At the LAK on r²SCAN geometries level, an O atom (bonded to 4 Ga; 2.93 Å from the defect) at interstitial H (charge -1; as a hydroxyl; nearest metals Ga at 2.4 Å, Ga at 2.6 Å, Ga at 2.8 Å, Ga at 2.8 Å and Ga at 2.9 Å) in glassy Ga₂O₃ (remark: such values missed their lab check; a learned potential made the glass; metals trap two of the electrons; the sign means little, as η is near 1) shows a quadrupole coupling C_Q of ¹⁷O of 1.93 MHz.

According to HSE06 on r²SCAN geometries, an O atom (bonded to 1 In, 1 Ga and 2 Zn at 1.85 to 2.09 Å) in amorphous indium gallium zinc oxide with an atomic ratio of In:Ga:Zn = 1:1:4 (defect-free, melt-quenched sample 6) (remark: such values missed their lab check; a learned potential made the glass) has a quadrupole coupling C_Q of ¹⁷O of 2.42 MHz.

According to LAK on r²SCAN geometries, an O atom (bonded to 1 In and 2 Zn; 3.04 Å from the defect) at an O vacancy (charge +2; the missing O was bonded to 2 In and 2 Zn; nearest metals Zn at 2.1 Å, In at 2.3 Å, In at 2.3 Å, Zn at 2.4 Å and Zn at 3.5 Å) in amorphous indium gallium zinc oxide with an atomic ratio of In:Ga:Zn = 2:1:3 (remark: such values missed their lab check; a learned potential made the glass) has a quadrupole coupling C_Q of ¹⁷O of 4.86 MHz.

At the HSE06 on r²SCAN geometries level, an O atom (bonded to 2 Ga and 1 Zn; 2.89 Å from the defect) at an O vacancy (charge 0; the missing O was bonded to 1 Ga and 2 Zn; nearest metals Zn at 1.4 Å, Ga at 1.7 Å, Zn at 1.9 Å, Ga at 3.1 Å and Ga at 3.4 Å) in non-crystalline Ga-Zn oxide of metal composition Ga:Zn = 1:1 (remark: such values missed their lab check; a learned potential made the glass) shows a quadrupole coupling C_Q of ¹⁷O of 4.85 MHz.

At the r2SCAN level, an O atom (bonded to 1 In, 1 Ga and 1 Zn; 3.85 Å from the defect) at an O vacancy (charge 0; the missing O was bonded to 4 In; nearest metals In at 1.8 Å, In at 1.9 Å, In at 2.3 Å, In at 2.8 Å and Zn at 3.8 Å) in amorphous indium gallium zinc oxide with an atomic ratio of In:Ga:Zn = 3:1:1 (remark: such values missed their lab check; a learned potential made the glass; the structure isn't a minimum in HSE06; includes a lasting rearrangement of the glass) shows a quadrupole coupling C_Q of ¹⁷O of 5.40 MHz and a field-gradient asymmetry η of 0.55.

According to HSE06 on r²SCAN geometries, an O atom (bonded to 2 Ga and 1 Zn at 1.84 to 2.14 Å) in amorphous indium gallium zinc oxide with an atomic ratio of In:Ga:Zn = 1:2:1 (defect-free, melt-quenched sample 6) (remark: such values missed their lab check; a learned potential made the glass; the sign means little, as η is near 1) has a quadrupole coupling C_Q of ¹⁷O of -4.76 MHz.

At the HSE06 on r²SCAN geometries level, an O atom (bonded to 2 In, 1 Ga and 1 Zn at 1.88 to 2.31 Å) in amorphous indium gallium zinc oxide with an atomic ratio of In:Ga:Zn = 2:3:1 (defect-free, melt-quenched sample 8) (remark: such values missed their lab check; a learned potential made the glass) shows a quadrupole coupling C_Q of ¹⁷O of 5.73 MHz.

According to LAK on r²SCAN geometries, an O atom (bonded to 1 In and 2 Ga; 3.69 Å from the defect) at an O vacancy holding two H (charge +2; as one H on metal and a hydroxyl; the missing O was bonded to 3 Ga; nearest metals Ga at 1.9 Å, Ga at 1.9 Å, Ga at 3.1 Å, Ga at 3.8 Å and Ga at 3.9 Å) in non-crystalline In-Ga oxide of metal composition In:Ga = 1:5 (remark: such values missed their lab check; a learned potential made the glass) has a quadrupole coupling C_Q of ¹⁷O of 6.04 MHz.